Simulation summary

Al$_{3}$GaP$_{3}$Sb (space group Cm), uniaxially strained by -1% along [010]; PET-OMat-S (machine-learned potential); E$_{strained}$ − E$_{unstrained}$: 0.757 meV/atom; tension-positive uniaxial stress: -1.070 GPa
GeTiO$_{4}$ (space group Cc), +1% biaxial strain parallel to (100); r²SCAN; E$_{strained}$ − E$_{unstrained}$: -0.005 meV/atom; average in-plane stress (tensile positive): 0.090 GPa
GaInAsP (space group P$\bar{4}$m2), uniaxially strained by +1.5% along [001]; GFN1-xTB (tight binding); E$_{strained}$ − E$_{unstrained}$: 0.887 meV/atom; tension-positive uniaxial stress: 0.789 GPa
AlBAs$_{2}$ (space group P$\bar{4}$m2), (001) in-plane biaxial strain of +1%, no out-of-plane cell relaxation; PET-OMAD-S+D3(BJ) (machine-learned potential); E$_{strained}$ − E$_{unstrained}$: 2.216 meV/atom; average in-plane stress (tensile positive): 1.982 GPa
SbRh$_{3}$ (space group Pm$\bar{3}$m), +2.4% biaxial strain parallel to (001); PET-OMat-S (machine-learned potential); E$_{strained}$ − E$_{unstrained}$: 16.21 meV/atom; average in-plane stress (tensile positive): 6.858 GPa
Ta$_{2}$Ba$_{2}$O$_{7}$ (space group Imma), +2.4% shear deformation between [001] and [010]; GGA-PBEsol; E$_{strained}$ − E$_{unstrained}$: 2.571 meV/atom; τ: 2.347 GPa
AlGaSb$_{2}$ (space group R3m), (0001) in-plane biaxial strain of +2.4%, no out-of-plane cell relaxation; MS0; E$_{strained}$ − E$_{unstrained}$: 13.77 meV/atom; average in-plane stress (tensile positive): 2.884 GPa
zinc-blende GaSb (space group F-43m), +1.5% biaxial strain in the (110) plane; r²SCAN; E$_{strained}$ − E$_{unstrained}$: 4.690 meV/atom; average in-plane stress (tensile positive): 1.702 GPa
lithium niobate-type ZnGeO$_{3}$, +3.6% shear deformation between [1$\bar{1}$00] and [11$\bar{2}$0]; GGA-PBEsol; E$_{strained}$ − E$_{unstrained}$: 4.361 meV/atom; τ: 4.054 GPa
SrBa$_{4}$O$_{5}$ (space group I4/m), +2.25% shear deformation between [110] and [001]; r2SCAN+D4; E$_{strained}$ − E$_{unstrained}$: 1.182 meV/atom; τ: 0.829 GPa
Be2Al2Si2P5N (space group P1), -2.4% uniaxial strain along [100]; SevenNet-l3i5 (machine-learned potential); E$_{strained}$ − E$_{unstrained}$: 2.443 meV/atom; tension-positive uniaxial stress: -2.016 GPa
beta-Ni$_{4}$Mo, (001) in-plane biaxial strain of +3%, no out-of-plane cell relaxation; SevenNet-0 (machine-learned potential); E$_{strained}$ − E$_{unstrained}$: 28.72 meV/atom; average in-plane stress (tensile positive): 12.35 GPa
LiNbO3-type SnZnO$_{3}$, uniaxially strained by +3% along [1$\bar{1}$00]; r²SCAN; E$_{strained}$ − E$_{unstrained}$: 7.256 meV/atom; tension-positive uniaxial stress: 6.845 GPa
tetragonal AgCuIn$_2$Te$_4$ (space group I-42m), +1% equibiaxial strain in (001); N12; E$_{strained}$ − E$_{unstrained}$: 0.855 meV/atom; average in-plane stress (tensile positive): 0.486 GPa
Cu$_{4}$K$_{4}$SeS$_{3}$ (space group Imm2), +2.4% biaxial strain parallel to (010); r²SCAN; E$_{strained}$ − E$_{unstrained}$: 10.67 meV/atom; average in-plane stress (tensile positive): 3.069 GPa
InGaSTe (space group P-3m1), -1.5% biaxial strain in the (0001) plane; r2SCAN+D3(BJ); E$_{strained}$ − E$_{unstrained}$: 3.545 meV/atom; average in-plane stress (tensile positive): -1.388 GPa